First-principles data

Calculations on LiYHf2O6 (space group P4/mmm, No. 123) with HSE06@PBE yield a calculated band-gap energy of 4.47 eV.

With SevenNet-l3i5 (machine-learned potential), we obtain for LiTaO3 (space group P4/mbm, No. 127) a formation energy from the elements of -2.62 eV per atom. Experiment gives LiTaO3 (hexagonal, R3c) a formation enthalpy of -1419.2 kJ/mol (298 K).

Calculations on CuGaOSe (space group P3m1, No. 156) with SCAN yield a density of states within about 0.2 eV of the Fermi energy of 0.372 states/eV per atom.

With TPSS, we obtain for PHF2 (space group P212121, No. 19) ((001) biaxial strain, ε∥ = -2.25%, ε⊥ = 0) a calculated band-gap energy of 3.22 eV.